Computed values

KPbSb (space group P63mc)
functional: GGA-PBEsol
remark: doubtful
mean electronic dielectric constant ε∞: 13.88
average κL at room temperature: 1.154 W/(m·K)
basal-plane (⊥ c) lattice thermal conductivity at room temperature: 1.297 W/(m·K)
c-axis lattice thermal conductivity at room temperature: 0.868 W/(m·K)
lattice thermal conductivity (κxx + κyy + κzz)/3 at room temperature with one isotope per element: 1.156 W/(m·K)
directionally averaged long-wavelength refractive index: 3.725

AuCuO6V2 (space group R3, #146)
functional: GGA-PBEsol
remark: doubtful: it relaxed to a cell whose proportions differ from the given one's by over 8%
mean electronic dielectric constant ε∞: 16.81
directionally averaged long-wavelength refractive index: 4.100

AlCs2H6Li (space group P-3m1, #164)
functional: DFT-LDA
mean electronic dielectric constant ε∞: 3.573
directionally averaged long-wavelength refractive index: 1.890
optical birefringence (extraordinary minus ordinary): 0.012

Cl6GeK2 (space group I4/m, #87)
functional: r2SCAN meta-GGA
mean electronic dielectric constant ε∞: 2.826
directionally averaged long-wavelength refractive index: 1.681

InLa2NaTe4 (space group P2/m, #10)
functional: GGA-PBEsol
remark: doubtful
mean electronic dielectric constant ε∞: 9.607
directionally averaged long-wavelength refractive index: 3.100

TlCdInI3Br3 (space group P1)
functional: GGA-PBEsol
mean electronic dielectric constant ε∞: 4.963
directionally averaged long-wavelength refractive index: 2.228

GaAsO4 (space group I41/amd)
functional: r²SCAN+D3(BJ)
mean electronic dielectric constant ε∞: 3.941
directionally averaged long-wavelength refractive index: 1.985
optical birefringence (extraordinary minus ordinary): 0.140

In3N4Y (space group P-43m, #215)
functional: DFT-LDA
remark: doubtful: the k-mesh, or the interpolation on it, may be too coarse
mean electronic dielectric constant ε∞: 8.285

AgBiBr6Fr2 (space group Fm-3m, #225)
functional: GGA-PBEsol
mean electronic dielectric constant ε∞: 5.566
directionally averaged long-wavelength refractive index: 2.359
optical birefringence (extraordinary minus ordinary): 0.000

ordered K0.5Na1.5O (space group P-4m2, #115)
functional: HLE16
mean electronic dielectric constant ε∞: 2.396
directionally averaged long-wavelength refractive index: 1.548

Sr2AuN (space group R-3m)
functional: HLE16
mean electronic dielectric constant ε∞: 6.795
directionally averaged long-wavelength refractive index: 2.607

CdGeSe4SnZn (space group Pm, #6)
functional: GGA-PBEsol
remark: doubtful
mean electronic dielectric constant ε∞: 13.01
directionally averaged long-wavelength refractive index: 3.607

Bi2NaRbSe4 (space group C2, #5), lattice fixed to that of NaRbBi2S4
functional: r2SCAN meta-GGA
remark: doubtful
mean electronic dielectric constant ε∞: 8.083
directionally averaged long-wavelength refractive index: 2.843

Br3Mg3P (space group Pm, #6), lattice fixed to that of Mg3PCl3
functional: PBEsol+D3(BJ)
mean electronic dielectric constant ε∞: 4.034
directionally averaged long-wavelength refractive index: 2.009

Cd2SeTe3Zn2 (space group Cm, #8)
functional: r²SCAN+D4
remark: doubtful
mean electronic dielectric constant ε∞: 7.538
directionally averaged long-wavelength refractive index: 2.745

CdCs2Mg3P4Rb2 (space group Fmm2, #42)
functional: r2SCAN meta-GGA
mean electronic dielectric constant ε∞: 6.013
directionally averaged long-wavelength refractive index: 2.452